- Cs2TlRhF6 in Fm-3m: HSE06 hybrid DFT energy of formation -2.35 eV per atom
- SrIrNi in Imma: GGA-PBEsol energy of formation -0.15 eV per atom
- W3Ge4 in I4/mmm: r2SCAN meta-GGA energy of formation 0.12 eV per atom
- NbCo3Ge2 in P4/mmm: DFT-LDA (remark: doubtful: it includes the strain energy of another functional's geometry) energy of formation -0.22 eV per atom
- NiFe in P42/mmc, started as P42/mmc: DFT-LDA (remark: doubtful: it includes the strain energy of another functional's geometry) energy of formation 0.03 eV per atom
- Ti2FeIr2CuGa2 in P-4m2: vdW-DF-cx (remark: doubtful: it includes the strain energy of another functional's geometry) energy of formation -0.54 eV per atom
- CaCu2Sn2 in P4/nmm: DFT-LDA (remark: doubtful: it includes the strain energy of another functional's geometry) energy of formation -0.33 eV per atom
- MnCoGe in Pnma: GGA-PBEsol energy of formation -0.22 eV per atom
- GaSe in F-43m: DFT-LDA energy of formation -0.17 eV per atom [measured: GaSe (phase not stated): formation enthalpy = -161.2 kJ/mol]
- TaPd2Ni in I4/mmm: r2SCAN meta-GGA energy of formation -0.40 eV per atom
- NbRu5CuAl5 in I-4m2: SevenNet-l3i5 (machine-learned potential) energy of formation -0.63 eV per atom
- rubidium ferrate in Cmcm: GGA-PBEsol energy of formation -1.45 eV per atom
- CrPt2In in P4/mmm: PET-OMat-S (machine-learned potential) energy of formation -0.29 eV per atom
- Fe2CrMn in Fm-3m: r2SCAN meta-GGA (remark: doubtful) energy of formation 0.22 eV per atom
- W2Co4CuNi in P4/nmm: GGA-PBEsol energy of formation -0.03 eV per atom
- Ta3Cu5 in Cmmm: GGA-PBEsol energy of formation 0.20 eV per atom
- Ga4PAsBiSb in Pm: GGA-PBEsol energy of formation -0.11 eV per atom
- RhNiSi3Ge in Pm: PET-OMat-S (machine-learned potential) energy of formation -0.36 eV per atom
- C10H8Br2Cl2N2Pt in P-1: HSE06+D3(BJ) energy of formation -0.12 eV per atom
- Ga5NSb4 in Imm2: PET-OMat-S (machine-learned potential) energy of formation -0.03 eV per atom
- Al5Sb3Se3 in Pmm2: r2SCAN meta-GGA energy of formation -0.56 eV per atom
- Nb4PbC2 in R-3m: PET-MAD-S 1.6 (machine-learned potential) energy of formation -0.45 eV per atom
- CaHgGe in P6_3/mmc: HSE06 hybrid DFT (remark: doubtful: it includes the strain energy of another functional's geometry) energy of formation -0.47 eV per atom
- Sr2SnBr8 in C2/m: HSE06 hybrid DFT (remark: doubtful: it includes the strain energy of another functional's geometry) energy of formation -1.57 eV per atom
- ZnNi5 in Cmmm: PET-OMat-S (machine-learned potential) energy of formation -0.08 eV per atom
- ordered Sn0.5Ge0.5O2 in I-4: RPA@r2SCAN energy of formation -1.64 eV per atom
- GaAlNSb in Pmn2_1: DFT-LDA (remark: doubtful: it includes the strain energy of another functional's geometry) energy of formation -0.25 eV per atom
- Fr3RbAu4 in Pmmm: GGA-PBEsol energy of formation -0.11 eV per atom
- TiRh6Al5 in Cmmm: PET-OMat-S (machine-learned potential) energy of formation -1.05 eV per atom
- WTiSi3C5 in P3m1: RPA@r2SCAN energy of formation 0.05 eV per atom
- ordered Hf0.5Zr0.5Ni2 in F-43m: optB86b-vdW (remark: doubtful: it includes the strain energy of another functional's geometry) energy of formation -0.46 eV per atom
- MnAu2In in Pmmm: HSE06 hybrid DFT (remark: doubtful: it includes the strain energy of another functional's geometry) energy of formation -0.24 eV per atom